Q: What does r2SCAN give for strontium vanadium oxide (SrV2O6) [C2/m]?
A: The incompressibility is 26 GPa.

Task: estimate the r2SCAN+U result for iron titanium oxide (FeTi2O5) [C2/c].
Answer: incompressibility 181 GPa

Q: What does r2SCAN give for YPd5Ga2 [I4/mmm]?
A: The incompressibility is 146 GPa.

Q: What does r2SCAN+rVV10 give for MgGa2SiAs4 [I-42m]?
A: The incompressibility is 71 GPa.

Task: estimate the LDA result for CaNi3 intermetallic [R-3m].
Answer: incompressibility 137 GPa

Task: estimate the r2SCAN result for Sm2Co5Ga2 intermetallic [R-3m].
Answer: incompressibility 116 GPa

Q: What does r2SCAN+rVV10 give for ZnInON [P3m1]?
A: The incompressibility is 141 GPa.

Task: estimate the PBEsol result for barium zirconium tantalum oxide (Ba7ZrTa16O48) [P1].
Answer: incompressibility 77 GPa

Q: What does r2SCAN+rVV10 give for scandium zirconium nitride (Sc3ZrN4) [Cmmm]?
A: The incompressibility is 230 GPa.

Task: estimate the r2SCAN result for Sc2CH2 [P-3m1].
Answer: incompressibility 122 GPa

Q: What does r2SCAN+rVV10 give for Ba3H5I [R3m]?
A: The incompressibility is 28 GPa.

Q: What does r2SCAN+rVV10 give for Hf4C3O [Cmmm]?
A: The incompressibility is 246 GPa.